DFT results

Q: What does r2SCAN+rVV10 give for the reaction O-SiH2I* + H → O-SiH2* + HI (ligand's removal by a hydrogen atom; following O-H* + SiH2I2 → O-SiH2I* + HI; the grafted Si is bonded to one O of the surface) on α-cristobalite SiO2(101) at a hydroxyl coverage of 4.9 nm⁻² (one OH per silanol Si) (slab area 1.63 nm² per cell) (remark: not checked against measurements)?
A: The overall reaction energy ΔE (isolated reactants → isolated products) is 0.35 eV.

Q: What does scalar-relativistic PBE0 give for an isolated pair of neutral Zr and Te atoms (lowest electronic state found, head-on collision, by centre-of-mass energy) (remark: not checked against measurements)?
A: The turning-point distance for a collision energy of 1000 eV is 0.703 Å and the turning-point distance for a collision energy of 3000 eV is 0.4993 Å.